DFT results

When Sn3SSe5 (space group R3) is calculated with MACE-MPA-0+D3(BJ) (machine-learned potential), the elastic tensor component C44 is 9.12 GPa and the Poisson's ratio (Voigt–Reuss–Hill average) is 0.242. When KScSeTe (space group R3m) is calculated with MACE-MPA-0 (machine-learned potential), the elastic tensor component C44 is 19.36 GPa, the Poisson's ratio (Voigt–Reuss–Hill average) is 0.245, the isotropic aggregate VP is 3.917 km/s, the S-wave velocity of the polycrystalline material is 2.276 km/s and the Debye temperature from elastic constants is 242.4 K. We ran PET-OMat-S (machine-learned potential) on Pd₂YAl (space group P4/mmm, tetragonal) and found that its elastic tensor component C44 is 40.70 GPa, its Poisson's ratio (Voigt–Reuss–Hill average) is 0.359, its isotropic aggregate VP is 4.350 km/s, its S-wave velocity of the polycrystalline material is 2.038 km/s and its Debye temperature from elastic constants is 261.2 K. We ran PET-MAD-S 1.6 (machine-learned potential) on CuRuSr₂Si₂ (space group P-4m2, tetragonal) and found that its elastic tensor component C44 is 33.16 GPa, its Poisson's ratio (Voigt–Reuss–Hill average) is 0.162, its isotropic aggregate VP is 3.398 km/s, its S-wave velocity of the polycrystalline material is 2.158 km/s and its Debye temperature from elastic constants is 246.0 K. We ran PET-OMat-S (machine-learned potential) on In₂CdGeN₄ (space group I-42m, tetragonal) and found that its elastic tensor component C44 is 81.16 GPa, its Poisson's ratio (Voigt–Reuss–Hill average) is 0.315, its isotropic aggregate VP is 5.513 km/s, its S-wave velocity of the polycrystalline material is 2.864 km/s and its Debye temperature from elastic constants is 388.6 K. We ran PET-MAD-S 1.6+D3(BJ) (machine-learned potential) on AlAgSiS₄ (space group I-4, tetragonal) and found that its elastic tensor component C44 is 32.30 GPa, its Poisson's ratio (Voigt–Reuss–Hill average) is 0.283, its isotropic aggregate VP is 4.726 km/s, its S-wave velocity of the polycrystalline material is 2.601 km/s and its Debye temperature from elastic constants is 313.1 K. When Al₃NiCuIrZr₃ (space group P-6, hexagonal) is calculated with PET-OMat-S (machine-learned potential), the elastic tensor component C44 is 89.31 GPa, the Poisson's ratio (Voigt–Reuss–Hill average) is 0.317, the isotropic aggregate VP is 5.263 km/s, the S-wave velocity of the polycrystalline material is 2.724 km/s and the Debye temperature from elastic constants is 354.4 K. We ran GFN1-xTB (tight binding) on Al₂In₃P₄As (space group R3m, rhombohedral) and found that its elastic tensor component C44 is 21.37 GPa, its Poisson's ratio (Voigt–Reuss–Hill average) is 0.332, its HV (empirical estimate) is 3.818 GPa, its isotropic aggregate VP is 4.977 km/s, its S-wave velocity of the polycrystalline material is 2.496 km/s and its Debye temperature from elastic constants is 287.2 K. We ran PET-OMat-S (machine-learned potential) on AuVHf₂ (space group P4/mmm, tetragonal) and found that its elastic tensor component C44 is 62.18 GPa, its Poisson's ratio (Voigt–Reuss–Hill average) is 0.367, its isotropic aggregate VP is 3.608 km/s, its S-wave velocity of the polycrystalline material is 1.652 km/s and its Debye temperature from elastic constants is 208.9 K. When CdZr₂Mg₂ (space group I4/mmm, tetragonal) is calculated with MACE-MPA-0 (machine-learned potential), the elastic tensor component C44 is 60.36 GPa, the Poisson's ratio (Voigt–Reuss–Hill average) is 0.301, the isotropic aggregate VP is 4.367 km/s, the S-wave velocity of the polycrystalline material is 2.330 km/s and the Debye temperature from elastic constants is 277.1 K. We ran SevenNet-l3i5 (machine-learned potential) on InTi₄O₂S (space group P-6m2, hexagonal) and found that its elastic tensor component C44 is 57.45 GPa, its Poisson's ratio (Voigt–Reuss–Hill average) is 0.364, its isotropic aggregate VP is 6.348 km/s, its S-wave velocity of the polycrystalline material is 2.936 km/s and its Debye temperature from elastic constants is 414.1 K. When SrCo3Ga2 (space group P6/mmm) is calculated with PET-OMat-S (machine-learned potential), the elastic tensor component C44 is 65.40 GPa, the Poisson's ratio (Voigt–Reuss–Hill average) is 0.294, the isotropic aggregate VP is 4.949 km/s, the S-wave velocity of the polycrystalline material is 2.671 km/s and the Debye temperature from elastic constants is 353.5 K.